HSE06 gives a two-dimensional crystal of Br1 In4 S5 (middle pair) (remark: doubtful: it includes the strain energy of another functional's geometry) a pair interaction energy E_int (negative values indicate attraction) of -0.242 eV.

PBEsol gives the (110) surface of Bi3Te2Se2 (C2/m) (4.2 Å film) a surface formation energy of 0.3 J m-2.

r2SCAN predicts that the (10-10) surface plane of Co3 Ni3 Pt1 (No. 176) (11.5 Å film) has a near-Fermi-level density of states (DOS, window half-width ≈ 0.2 eV) of 0.868 states/eV per atom, a near-EF spin polarization of -71.98 % and a maximum atom-resolved spin moment of 2.214 μ_B.

PBEsol predicts that Ag4 Br4 S3 Sr4 Te1 (No. 107) has a hole effective mass (harmonic mean over directions) of 0.584 m_0.

LDA gives the (0 0 1) surface plane of Ni1 Ti3 (No. 63) (4.1 Å film) a vacuum work function of 3.9 eV.

r2SCAN gives a neutral vacancy on the Ba sublattice in Ba1 Hf1 S3 (No. 63) (30-atom cell) a calculated width of the largest electronic gap close to EF of 1.256 eV and a calculated ε(lowest unoccupied) − ε(highest occupied) of 0.000 eV.

r2SCAN+D3(BJ) gives a neutral vacancy on the Ta sublattice (next to 6 Mo and 8 Ta) in Mo2 Ta3 (No. 166) (35-atom cell) a near-Fermi-level density of states (DOS, window half-width ≈ 0.4 eV) of 0.803 states/eV per atom.

r2SCAN predicts that Ge at the Ni position in CuAl2-type Ta₂Ni (No. 140) (1 in 8) has a near-Fermi-level density of states (DOS, window half-width ≈ 0.4 eV) of 0.798 states/eV per atom.

HSE06 predicts that Ag2 Cd1 Ge1 S2 Se2 (No. 42) has a lattice constant a of 8.043 Å, a lattice constant b of 8.252 Å, a c of 12.00 Å, a density ρ of 5.194 g/cm^3, an avg. NN distance rNN of 2.394 Å and a mean interatomic distance between germanium and its 4 nearest neighbouring atoms of 2.303 Å.

LDA gives a neutral Se vacancy (site 1 of 2) in Cr4SnSe8 (R-3m) (26-atom cell, from the pure elements) (remark: doubtful: it includes the strain energy of another functional's geometry) an E_form of 1.4 eV.

HSE06 gives the (1 1 0) surface plane of Cr1 Pd8 (No. 139) (11.6 Å film) (remark: not the ground state) a calculated Eg of 0.0 eV.

r2SCAN predicts that Bi1 P1 Sr2 Zn1 (No. 36) has a calculated ε(lowest unoccupied) − ε(highest occupied) of 0.037 eV.

r2SCAN gives Pd6 Sc1 Sn2 (No. 189) a lattice constant a of 7.484 Å, a c of 3.114 Å, a density ρ of 10.12 g/cm^3, an avg. NN distance rNN of 2.680 Å and a separation of the closest pair of atoms of 2.663 Å.

r2SCAN gives a neutral Mo vacancy in HfTiMoNi (F-43m) (32-atom cell) a near-Fermi-level density of states (DOS, window half-width ≈ 0.4 eV) of 0.670 states/eV per atom.

HLE16 predicts that Zn at the Cu position in As1 Cu1 O4 (No. 82) (1 in 4) has a total magnetization of the cell of 1.001 μ_B and a maximum atom-resolved spin moment of 0.137 μ_B.

HSE06 predicts that the (11-20) surface plane of Cu1 In4 Pt2 (No. 166) (4.3 Å film) has a vacuum work function of 4.2 eV.